DFT results

At the r2SCAN level, Ca3Al2P4 in C2/c shows a density of 2.47 g/cm³, an energy above competing phases of -35 meV/atom and a cohesive energy of 4.19 eV/atom. In experiments on it, the density is 2.474 g/cm³ (monoclinic, 200 K, calculated from X-ray cell).

At the r2SCAN+rVV10 level, rhombohedral LaOF shows a density of 6.10 g/cm³, an energy above competing phases of -54 meV/atom and a cohesive energy of 6.86 eV/atom. As measured, LaOF (phase not stated) has a density of 6.02 g/cm³.

At the r2SCAN+rVV10 level, t-BaSnF4 shows a density of 5.49 g/cm³ and a cohesive energy of 4.93 eV/atom. When it is measured, the density is 5.15 g/cm³ (tetragonal, X-ray density).

According to r2SCAN+rVV10, NaLiPtSb in F-43m, #216 has a density of 8.34 g/cm³, an energy above competing phases of 121 meV/atom, a cohesive energy of 3.43 eV/atom and a states at Fermi level of 0.35 per eV per atom.

At the r2SCAN level, Ta2In2C in R-3m, #166 shows a density of 11.70 g/cm³, a cohesive energy of 5.98 eV/atom and a states at Fermi level of 0.421 per eV per atom.

According to r2SCAN, Lu3Zr4Pd8 in I4/mmm, #139 (spin polarization neglected) has a density of 10.16 g/cm³, a cohesive energy of 5.33 eV/atom and a states at Fermi level of 0.854 per eV per atom.

According to r2SCAN+rVV10, PbLu2Se4 in Pnma, #62 has a density of 7.88 g/cm³, an energy above competing phases of 4 meV/atom and a cohesive energy of 4.98 eV/atom. Experiment gives it a density of 7.8206 g/cm³ (orthorhombic, calculated from X-ray cell).

At the PBE level, CsCl-type YTl shows a density of 8.86 g/cm³, an energy above competing phases of -19 meV/atom, a cohesive energy of 3.48 eV/atom and a states at Fermi level of 0.80 per eV per atom.

At the r2SCAN level, AcPd2Al in Cmcm, #63 shows a density of 8.04 g/cm³, a cohesive energy of 4.55 eV/atom and a states at Fermi level of 0.46 per eV per atom.

According to PBE, CsBa2Sn6 in P-3m1 has a density of 5.33 g/cm³, an energy above competing phases of 14 meV/atom, a cohesive energy of 3.08 eV/atom and a states at Fermi level of 0.43 per eV per atom.

At the r2SCAN level, BaLa2PdO5 in P4/mbm shows a density of 7.09 g/cm³, an energy above competing phases of -27 meV/atom and a cohesive energy of 6.03 eV/atom.

According to r2SCAN, Ba2PtAg in P-3m1, #164 has a density of 6.53 g/cm³, an energy above competing phases of 29 meV/atom, a cohesive energy of 3.73 eV/atom and a states at Fermi level of 0.40 per eV per atom.

At the r2SCAN level, AcInSi in P-6m2, #187 shows a density of 7.39 g/cm³, an energy above competing phases of 82 meV/atom, a cohesive energy of 4.08 eV/atom and a states at Fermi level of 0.31 per eV per atom.

According to r2SCAN+rVV10, KBCl4 in I-42m, #121 has a density of 2.03 g/cm³, an energy above competing phases of -47 meV/atom and a cohesive energy of 3.67 eV/atom.

According to r2SCAN, Ca5Y2S8 in Immm, #71 has a density of 2.90 g/cm³, an energy above competing phases of 14 meV/atom and a cohesive energy of 5.25 eV/atom.

At the r2SCAN+D4 level, Cu2SO4 in Fddd shows a density of 4.32 g/cm³ and an energy above competing phases of 83 meV/atom. In experiments on Cu2SO4 (Fddd), the density is 3.605 g/cm³.

At the r2SCAN+rVV10 level, Hf3VGeBi in P4/nmm shows a density of 11.55 g/cm³, an energy above competing phases of 133 meV/atom, a cohesive energy of 5.64 eV/atom and a states at Fermi level of 0.81 per eV per atom.

At the r2SCAN level, AuRhF6 in R-3, #148 shows a density of 6.60 g/cm³, an energy above competing phases of 51 meV/atom and a cohesive energy of 3.20 eV/atom.

At the r2SCAN level, Li3LaAs2 in P-3m1, #164 shows a density of 4.44 g/cm³, an energy above competing phases of -19 meV/atom and a cohesive energy of 3.58 eV/atom.

According to PBE, BaAu2 in P6/mmm has a density of 10.11 g/cm³, an energy above competing phases of -129 meV/atom, a cohesive energy of 3.42 eV/atom and a states at Fermi level of 0.30 per eV per atom.

According to r2SCAN+rVV10, CuGa5Te8 in P-42m has a density of 5.72 g/cm³, an energy above competing phases of 7 meV/atom and a cohesive energy of 3.17 eV/atom.

According to r2SCAN, VNi2Pd4Pt3 in Pm, #6 has a density of 13.90 g/cm³, an energy above competing phases of 47 meV/atom, a cohesive energy of 4.93 eV/atom and a states at Fermi level of 0.88 per eV per atom.

At the PBE level, ThAs in Pm-3m, #221 shows a density of 10.48 g/cm³, an energy above competing phases of 287 meV/atom, a cohesive energy of 5.74 eV/atom and a states at Fermi level of 0.89 per eV per atom.

According to r2SCAN+D4, CuI-V has a density of 5.96 g/cm³ and an energy above competing phases of 32 meV/atom. In the lab, CuI (F-43m) shows a density of 5.62 g/cm³ (288 to 298 K).

According to r2SCAN+rVV10, BaSnS3 in Pnma, #62 has a density of 4.79 g/cm³, an energy above competing phases of -18 meV/atom and a cohesive energy of 4.36 eV/atom. As measured, BaSnS3 (monoclinic) has a density of 4.14 g/cm³ (experimental).

According to r2SCAN+rVV10, Ta2NbBi in P4/mmm, #123 has a density of 12.80 g/cm³, an energy above competing phases of 32 meV/atom, a cohesive energy of 6.49 eV/atom and a states at Fermi level of 0.80 per eV per atom.

At the r2SCAN level, Mg2SiO4 in Fd-3m shows a density of 3.57 g/cm³, an energy above competing phases of 55 meV/atom and a cohesive energy of 5.80 eV/atom. In the lab, it shows a density of 3.56 g/cm³ (ringwoodite).

At the r2SCAN level, Y3Cu4Si4 in Immm, #71 shows a density of 5.71 g/cm³, an energy above competing phases of 13 meV/atom, a cohesive energy of 4.92 eV/atom and a states at Fermi level of 0.20 per eV per atom.

According to r2SCAN+rVV10, Rb3Au3Sb2 in R-3m, #166 has a density of 7.02 g/cm³, an energy above competing phases of -35 meV/atom and a cohesive energy of 2.95 eV/atom.

At the r2SCAN+rVV10 level, SnTe in Pnma, #62 shows a density of 6.35 g/cm³ and a cohesive energy of 3.26 eV/atom. In the lab, SnTe (Fm-3m) shows a cohesive energy of 2.94 eV per atom (heats of formation). In the lab, SnTe (cubic, Fm-3m) shows a density of 6.5 g/cm³ (298 K).

According to r2SCAN+D4, half-Heusler HfRhSb in F-43m has a density of 10.97 g/cm³ and an energy above competing phases of -286 meV/atom.

According to r2SCAN, Y4Sn3 in I-43d has a density of 5.88 g/cm³, an energy above competing phases of -2 meV/atom, a cohesive energy of 4.64 eV/atom and a states at Fermi level of 0.10 per eV per atom.